First-principles data

| Compound | Symmetry | System | Method | Ionization potential (IP) [eV] |
|---|---|---|---|---|
| Ba2MnTeO6 | Fm-3m | (111) surface, ending in half a plane of Mn over BaO3, from the bulk band edges | HSE06 hybrid DFT | 3.83 |